Computed values

Experiment gives bulk Si (Fd-3m) a smallest direct gap of 3.4 eV (300 K). Within HISS, the (3 1 1) facet of elemental silicon-I (9.8-Å-thick slab passivated with hydrogen) is found to have a calculated minimum direct band gap of 2.515 eV.

Cs2SbSnH (P-1) was studied in GGA-PBEsol, where its calculated max. energy gap near EF equals 0.398 eV and its calculated E_LUMO − E_HOMO equals 0.398 eV.

The (1 1 0) facet of scandium orthoniobate (C2/m, No. 12) (film 11.1 angstroms in thickness) was studied in GGA-PBEsol, where its surface energy σ equals 0.70 J/m².

Within r²SCAN, LaCO3F (P-62m, No. 189) is found to have a volume per atom of 12.4 Å3/atom.

Within BLYP, WIr2Pd (P-6m2, No. 187) (biaxially strained by +0.75% in the (0001) plane) is found to have a N(E) within ~0.4 eV of EF of 0.736 states/eV per atom.

The (11-20) facet of InAl3As2Sb2 (P3m1, No. 156) (film 10.6 angstroms in thickness) was studied in HSE, where its surface energy σ equals 0.42 J/m².

A (100) film of Ca2AlF8 (about 13 Å thick (on the ordered crystal's own axes), with Ba for the outermost Ca) was studied in SG4, where its workfunction equals 6.03 eV.

Within GGA-PBEsol, Zn2SiGeP4 (Pm) is found to have a N(E) within ~0.4 eV of EF of 0.142 states/eV per atom.

The (10-10) facet of WNi2 (P6/mmm, No. 191) (film 7.0 angstroms in thickness) was studied in WC, where its workfunction equals 4.99 eV.

Substitutional I on the Se site (4-fold site) in BaScCuSe3 (Cmcm, No. 63) (1 in every 18 substituted) was studied in SOGGA11, where its substitution energy E_sub equals 1.64 eV.

SrEu3Mg4Bi8 (Amm2) was studied in MACE-MPA-0 (machine-learned potential), where its formation energy per atom equals -0.59 eV atom⁻¹.

The (0 0 1) facet of lanthanum orthovanadate (I4_1/a, No. 88) (film 11.9 angstroms in thickness) was studied in HISS, where its valence band maximum below the vacuum level equals 8.48 eV.

A neutral Al vacancy defect (site 2 of 4) in Ga2Al4AsSb5 (P3m1, No. 156) (simulation box of 36 atoms) was studied in HSE (remark: doubtful: a hybrid seldom loses a moment, so this one has probably kept a false state from its start), where its calculated E_LUMO − E_HOMO equals 0.000 eV, its net spin magnetic moment per cell equals 0.000 μ_B and its largest local magnetic moment (spin contribution) equals 0.000 μ_B.

Within DFT-LDA, the (1 0 0) facet of Rh5Al (Cmmm, No. 65) (film 11.3 angstroms in thickness) is found to have a workfunction of 5.08 eV.

The (100) surface of LaZnAl (Imm2) (6.9 Å film) was studied in r²SCAN, where its workfunction equals 3.33 eV.

Within HSE, Ca4H6BrCl (C2/m, No. 12) is found to have a calculated energy gap of 2.58 eV.

The (11-20) facet of Hf4AuZnC2 (P-6m2, No. 187) (film 4.9 angstroms in thickness) was studied in HSE, where its calculated energy gap equals 0.00 eV.

A neutral C interstitial in IrPd2Zn5 (I4/mmm) (32-atom cell) was studied in HSE, where its N(E) within ~0.4 eV of EF equals 0.225 states/eV per atom.

The (0 1 0) facet of MnFeS3 (P2_1/m, No. 11) (film 6.5 angstroms in thickness) was studied in GGA-PBEsol (remark: doubtful), where its workfunction equals 5.33 eV.

The (0001) surface of Pt3Sn (P63/mmc) (9.2 Å film) was studied in TASK, where its N(E) within ~0.2 eV of EF equals 0.596 states/eV per atom.

Within vdW-DF-cx, the (11-20) facet of BaAlSnH (P3m1, No. 156) (film 6.9 angstroms in thickness) (remark: doubtful: it includes the strain energy of another functional's geometry) is found to have a surface energy σ of 0.91 J/m².

Mg2ZrAu2Ga2 (C2/m, No. 12) was studied in r²SCAN, where its N(E) within ~0.4 eV of EF equals 0.396 states/eV per atom.

Within GGA-PBEsol, CoAl12 (Im-3, No. 204) is found to have a volume per atom of 15.7 Å3/atom.

The (0 0 1) facet of Zn2WO4 (C2/c, No. 15) (film 6.5 angstroms in thickness) was studied in HISS (remark: doubtful: the cells may differ in a second way, such as a distortion that only some of them made, so their differences needn't come from the stated change), where its calculated minimum direct band gap equals 2.765 eV.